crystal; space group; theory; result
Mo2AsB; P-6m2, hexagonal; PBEsol; θD^el 557.6 K
TiNbRu2; P4/mmm, tetragonal; PBEsol; "orientationally averaged ρλ figure of merit 9.798 10⁻¹⁶ Ω m²; basal-plane ρλ 9.016 10⁻¹⁶ Ω m²; ρλ along the c-axis 11.85 10⁻¹⁶ Ω m²; Poisson's ratio (Voigt–Reuss–Hill average) 0.335; polycrystalline longitudinal elastic wave velocity vl 6.160 km/s; transverse sound velocity vt of the polycrystalline aggregate 3.067 km/s"
Li2PtGa; F-43m; LAK; theoretical band gap 0.00 eV
TaMo3; Fm-3m, cubic; PBE; V/N 16.4 Å3/atom